Calculated properties

## La$_4$Te$_7$ (space group P$\bar{4}$2m)
r2SCAN+rVV10 results
mean Bader charge (La): 1.69 e
mean Bader charge (Te): -0.97 e

## cobalt monogermanide (CoGe) (space group Pnma)
r²SCAN results
remark: With all its spins parallel, the crystal lies 55 meV per spin above this order in r2SCAN, which is far less than in the model. So its spins don't follow the model, and none of these values can be relied on
mean spins with what they induce (Co): 0.78 μB

## MgZr$_2$Zn (space group P4mm)
r²SCAN results
resistivity times mean free path along worst axis: 33.7 ×10⁻¹⁶ Ω m²
spin polarisation of current: 6 %

## K$_6$NaF$_8$ (space group P$\bar{3}$1m)
r²SCAN results
volume: 18.1 Å³/atom

## CrON (space group C2/m)
r²SCAN results
formation energy: -1.14 eV/atom

## TlMo$_2$O$_2$Cl$_7$ (space group P$\bar{1}$)
r2SCAN+U+rVV10 results
elastic constant (C11): 29.4 GPa
elastic constant (C12): 8.2 GPa
elastic constant (C13): 14.4 GPa
elastic constant (C22): 35.8 GPa
elastic constant (C23): 14.3 GPa
elastic constant (C33): 28.9 GPa

## Ca$_2$RhZn (space group P2$_1$/m)
r²SCAN results
elastic constant (C11): 70.0 GPa
elastic constant (C12): 34.5 GPa
elastic constant (C13): 24.3 GPa
elastic constant (C22): 77.4 GPa
elastic constant (C23): 34.2 GPa
elastic constant (C33): 67.2 GPa

## Ba2CaCuMo2F14 (space group C2/c)
r2SCAN+U results
quadrupole coupling size (Ca): 2.61 MHz
highest NQR line (Ca): 0.559 MHz
field gradient Vzz (Cu): -17.5 ×10²¹ V/m²
field gradient's asymmetry (Cu): 0.14
quadrupole coupling size (Cu): 93.0 MHz
highest NQR line (Cu): 46.7 MHz

## Rb2CuClF3 (space group Aea2)
r2SCAN+U results
formation energy: -2.31 eV/atom

## Pd$_4$SnB (space group Cmc2$_1$)
r²SCAN results
states at the Fermi level: 0.36 per eV per atom

## Cs$_4$LaAc$_3$S$_8$ (space group R$\bar{3}$m)
r2SCAN+SOC results
valence spin splitting: 0.00 meV
valence spin splitting coefficient α: 0.00 eV Å
conduction spin splitting: 0.00 meV
conduction spin splitting coefficient α: 0.00 eV Å

## Ce$_4$CO$_3$ (space group R$\bar{3}$m)
r²SCAN results
plasma frequency: 2.62 eV
rms Fermi velocity: 2.72 ×10⁵ m/s
resistivity times mean free path: 22.0 ×10⁻¹⁶ Ω m²
lowest plasma frequency: 2.56 eV
highest plasma frequency: 2.65 eV
resistivity times mean free path along best axis: 21.0 ×10⁻¹⁶ Ω m²